First-principles data

## amorphous multicomponent oxide with In, Ga and Zn cations in a mole ratio of 2:1:3, O atom (bonded to 1 Ga and 3 Zn; 3.01 Å from the defect) at an O vacancy holding one H (charge +1; as H on metal; the missing O was bonded to 2 In, 1 Ga and 1 Zn; nearest metals Ga at 1.7 Å, In at 2.2 Å, In at 2.5 Å, Zn at 2.5 Å and Ga at 3.2 Å)
r²SCAN results
remark: such values missed their lab check; a learned potential made the glass
NQCC C_Q for ¹⁷O: -3.43 MHz
η (EFG): 0.35

## amorphous In-Ga oxide (In:Ga = 1:5), O atom (bonded to 1 In and 3 Ga; 3.54 Å from the defect) at an O vacancy (charge +2; the missing O was bonded to 3 Ga; nearest metals Ga at 2.0 Å, Ga at 2.0 Å, Ga at 2.3 Å, Ga at 2.8 Å and Ga at 3.0 Å)
HSE06 on r2SCAN geometries results
remark: such values missed their lab check; a learned potential made the glass
NQCC C_Q for ¹⁷O: 2.91 MHz

## amorphous In-Ga-Zn oxide (In:Ga:Zn = 4:1:1), O atom (bonded to 3 In; to 3 In and 1 Ga without the defect; 3.03 Å from the defect) at an O vacancy with one H 3.2 Å away (charge -1; as H on metal; the missing O was bonded to 2 In, 1 Ga and 1 Zn; the metals nearest to the vacant site are Ga at 1.5 Å, In at 1.9 Å, In at 2.1 Å, Ga at 3.7 Å and In at 3.8 Å)
r²SCAN results
remark: such values missed their lab check; a learned potential made the glass; it may ionize in a larger cell; metals trap two of the electrons, and in HSE06 such forms are almost never as stable as charge +1; includes a lasting rearrangement of the glass
NQCC C_Q for ¹⁷O: -5.25 MHz
η (EFG): 0.45

## amorphous multicomponent oxide with In, Ga and Zn cations in a mole ratio of 2:1:2, O atom (bonded to 1 In, 1 Ga and 2 Zn at 1.86 to 2.25 Å), defect-free, quenched sample 7
HSE06 on r2SCAN geometries results
remark: such values missed their lab check; a learned potential made the glass
NQCC C_Q for ¹⁷O: 1.74 MHz

## amorphous multicomponent oxide with In, Ga and Zn cations in a mole ratio of 1:2:1, O atom (bonded to 2 Ga and 2 Zn; 3.75 Å from the defect) at interstitial H (charge +1; as a hydroxyl; nearest metals Zn at 2.4 Å, Ga at 2.5 Å, In at 2.7 Å, Zn at 2.8 Å and Zn at 2.9 Å)
r²SCAN results
remark: such values missed their lab check; a learned potential made the glass
NQCC C_Q for ¹⁷O: 3.37 MHz
η (EFG): 0.24

## amorphous In-Ga-Zn oxide (In:Ga:Zn = 3:1:1), O atom (bonded to 2 In and 1 Ga at 1.81 to 2.18 Å), defect-free, quenched sample 6
HSE06 on r2SCAN geometries results
remark: such values missed their lab check; a learned potential made the glass
NQCC C_Q for ¹⁷O: 5.10 MHz

## amorphous multicomponent oxide with In, Ga and Zn cations in a mole ratio of 10:1:1, O atom (bonded to 3 In and 1 Zn; 3.94 Å from the defect) at interstitial H (charge -1; as H on metal; nearest metals In at 1.8 Å, In at 2.6 Å, In at 2.9 Å, In at 3.0 Å and In at 3.1 Å)
LAK on r2SCAN geometries results
remark: such values missed their lab check; a learned potential made the glass; the structure isn't a minimum in HSE06; usually not the lowest form at this charge
NQCC C_Q for ¹⁷O: -0.97 MHz

## amorphous ternary oxide containing indium and gallium in a mole ratio of 1 to 2, O atom (neighbours Ga at 1.84 Å (which has 4 O), Ga at 1.90 Å (5 O), Ga at 1.98 Å (5 O); 2.42 Å from the defect) at an O vacancy with two H 3.5 and 4.1 Å away (charge 0; as two H on metals; the missing O was bonded to 1 In and 2 Ga; the metals nearest to the vacant site are Ga at 2.0 Å, In at 2.0 Å, Ga at 2.3 Å, In at 3.0 Å and In at 3.5 Å)
r²SCAN results
remark: such values missed their lab check; a learned potential made the glass
NQCC C_Q for ¹⁷O: 5.05 MHz
η (EFG): 0.47

## amorphous Ga-Zn oxide (Ga:Zn = 1:5), O atom (bonded to 3 Zn; 3.16 Å from the defect) at interstitial H (charge -1; as a hydroxyl; nearest metals Ga at 2.4 Å, Zn at 2.6 Å, Zn at 2.7 Å, Zn at 2.8 Å and Zn at 2.8 Å)
HSE06 on r2SCAN geometries results
remark: such values missed their lab check; a learned potential made the glass; metals trap two of the electrons, and in HSE06 such forms are almost never as stable as charge +1; includes a lasting rearrangement of the glass
NQCC C_Q for ¹⁷O: 4.13 MHz

## amorphous ternary oxide containing indium and gallium in a mole ratio of 3 to 1, O atom (bonded to 4 In at 2.14 to 2.45 Å), defect-free, quenched sample 7
HSE06 on r2SCAN geometries results
remark: such values missed their lab check; a learned potential made the glass
NQCC C_Q for ¹⁷O: -4.14 MHz

## amorphous multicomponent oxide with In, Ga and Zn cations in a mole ratio of 3:2:1, O atom (bonded to 3 In; 2.75 Å from the defect) at an O vacancy holding one H (charge +1; as H on metal; the missing O was bonded to 4 In; nearest metals In at 2.0 Å, In at 2.2 Å, In at 2.2 Å, In at 2.3 Å and Ga at 3.3 Å)
HSE06 on r2SCAN geometries results
remark: such values missed their lab check; a learned potential made the glass
NQCC C_Q for ¹⁷O: 6.56 MHz

## amorphous ternary oxide containing gallium and zinc in a mole ratio of 1 to 1, O atom (bonded to 2 Ga and 1 Zn at 1.81 to 2.08 Å), defect-free, quenched sample 5
r²SCAN results
remark: such values missed their lab check; a learned potential made the glass
NQCC C_Q for ¹⁷O: 5.44 MHz
η (EFG): 0.56

## amorphous ternary oxide containing indium and zinc in a mole ratio of 1 to 1, O atom (bonded to 2 In and 2 Zn; 3.25 Å from the defect) at interstitial H (charge -1; as a hydroxyl; nearest metals In at 2.5 Å, In at 2.5 Å, In at 2.7 Å, Zn at 2.8 Å and In at 2.9 Å)
LAK on r2SCAN geometries results
remark: such values missed their lab check; a learned potential made the glass; it may ionize in a larger cell; metals trap two of the electrons, and in HSE06 such forms are almost never as stable as charge +1
NQCC C_Q for ¹⁷O: 2.29 MHz

## amorphous ternary oxide containing gallium and zinc in a mole ratio of 5 to 1, O atom (bonded to 2 Ga and 1 Zn; 2.02 Å from the defect) at interstitial H (charge -1; as a hydroxyl; nearest metals Ga at 2.4 Å, Ga at 2.5 Å, Ga at 2.5 Å, Ga at 2.7 Å and Ga at 2.9 Å)
HSE06 on r2SCAN geometries results
remark: such values missed their lab check; a learned potential made the glass; metals trap two of the electrons; includes a lasting rearrangement of the glass
NQCC C_Q for ¹⁷O: 5.94 MHz

## amorphous Ga-Zn oxide (Ga:Zn = 1:2), O atom (bonded to 1 Ga and 3 Zn; to 1 Ga and 2 Zn without the defect; 3.69 Å from the defect) at an O vacancy (charge +2; the missing O was bonded to 1 Ga and 2 Zn; nearest metals Zn at 2.1 Å, Zn at 2.1 Å, Ga at 2.5 Å, Zn at 2.9 Å and Zn at 3.3 Å)
r²SCAN results
remark: such values missed their lab check; a learned potential made the glass; includes a lasting rearrangement of the glass
NQCC C_Q for ¹⁷O: -3.08 MHz
η (EFG): 0.71

## amorphous ternary oxide containing indium and zinc in a mole ratio of 1 to 2, O atom (bonded to 2 In and 1 Zn; to 3 In and 1 Zn without the defect; 2.91 Å from the defect) at interstitial H (charge +1; as a hydroxyl; nearest metals Zn at 2.5 Å, Zn at 2.5 Å, Zn at 2.7 Å, Zn at 2.7 Å and In at 2.8 Å)
r²SCAN results
remark: such values missed their lab check; a learned potential made the glass
NQCC C_Q for ¹⁷O: -2.06 MHz
η (EFG): 0.57